Simulation summary

a-CoFeB (atomic ratio Co:Fe:B = 50:32:18) was studied in DFT-r2SCAN (remark: a learned potential made the glass), where its mass density ρ_m equals 7.985 g/cm3, its average atomic coordination equals 12.3, its average bond length equals 2.444 angstrom and its formation energy E_f equals 0.0213 eV per atom.

Within r²SCAN with HSE06's shift, glassy Hf–Si–Nb–O (17 at.% Hf, 7.7 at.% Si, 7.4 at.% Nb and 67.9 at.% O) (remark: a learned potential made the glass) is found to have a calculated Tauc-plot optical bandgap of 4.48 eV and a refractive index (633 nm) of 1.954.

glassy Si–La–Al–O (20.1 at.% Si, 11.5 at.% La, 4.3 at.% Al and 64 at.% O) was studied in DFT-r2SCAN (remark: a learned potential made the glass), where its static relative permittivity ε_r equals 10.6.

glassy AsSbSe (atomic ratio As:Sb:Se = 37:13:50) was studied in r²SCAN+rVV10 (remark: a learned potential made the glass), where its mass density ρ_m equals 4.683 g/cm3, its modulus of elasticity in tension equals 16.1 GPa, its average atomic coordination equals 2.52, its average bond length equals 2.504 angstrom and its formation energy E_f equals -0.0534 eV per atom.

Within r²SCAN with HSE06's shift, amorphous Si47Al38B15 oxide (remark: a learned potential made the glass) is found to have a calculated Tauc-plot optical bandgap of 6.56 eV and a refractive index (633 nm) of 1.524.

glassy SiAsSe (atomic ratio Si:As:Se = 39:15:46) was studied in r²SCAN with HSE06's shift (remark: a learned potential made the glass), where its refractive index (1550 nm) equals 2.544.

glassy Sn–Zn–W–O (18.3 at.% Sn, 11.3 at.% Zn, 5.6 at.% W and 64.8 at.% O) was studied in r²SCAN+rVV10 (remark: a learned potential made the glass), where its mass density ρ_m equals 6.293 g/cm3, its modulus of elasticity in tension equals 86.8 GPa, its mean coordination of the cations equals 5.20, its average bond length equals 2.007 angstrom and its formation energy E_f equals -1.81 eV per atom.

Within DFT-r2SCAN, glassy SiNOH (atomic ratio Si:N:O:H = 62:7:7:24, 2.322 g/cm3) (remark: a learned potential made the glass) is found to have a static relative permittivity ε_r of 12.5.

Within DFT-r2SCAN, glassy Al–Sr–Si–Na–O (24.1 at.% Al, 9.7 at.% Sr, 5.1 at.% Si, 3.4 at.% Na and 57.7 at.% O) (remark: a learned potential made the glass) is found to have a static relative permittivity ε_r of 8.54.

amorphous Sb33Te52Se15 was studied in r²SCAN with HSE06's shift (remark: a learned potential made the glass), where its refractive index (1550 nm) equals 4.775.

Within r²SCAN+rVV10, glassy Zr–Ti–O (19.3 at.% Zr, 14 at.% Ti and 66.7 at.% O) (remark: a learned potential made the glass) is found to have a mass density ρ_m of 4.945 g/cm3, a modulus of elasticity in tension of 130 GPa, a mean coordination of the cations of 6.24, an average bond length of 2.063 angstrom and a formation energy E_f of -3.51 eV per atom.

glassy GeTeSe (atomic ratio Ge:Te:Se = 23:40:37) was studied in r²SCAN with HSE06's shift (remark: a learned potential made the glass; this method failed a lab check: Tauc gap, between like materials), where its calculated Tauc-plot optical bandgap equals 1.03 eV.

glassy SiTe (atomic ratio Si:Te = 37:63) was studied in r²SCAN+rVV10 (remark: a learned potential made the glass), where its mass density ρ_m equals 4.315 g/cm3, its modulus of elasticity in tension equals 19.2 GPa, its average atomic coordination equals 2.76, its average bond length equals 2.527 angstrom and its formation energy E_f equals 0.0219 eV per atom.

Within r²SCAN with HSE06's shift, amorphous Nb56Ta29La15 oxide (remark: a learned potential made the glass) is found to have a calculated Tauc-plot optical bandgap of 4.35 eV and a refractive index (633 nm) of 2.094.

amorphous Ti81Nb19 oxide was studied in r²SCAN+rVV10 (remark: a learned potential made the glass), where its mass density ρ_m equals 4.095 g/cm3, its modulus of elasticity in tension equals 119 GPa, its mean coordination of the cations equals 5.71, its average bond length equals 1.956 angstrom and its formation energy E_f equals -3.19 eV per atom.

glassy Ga–Zn–Si–O (25.7 at.% Ga, 7.6 at.% Zn, 6.8 at.% Si and 59.8 at.% O) was studied in r²SCAN with HSE06's shift (remark: a learned potential made the glass), where its refractive index (633 nm) equals 1.820.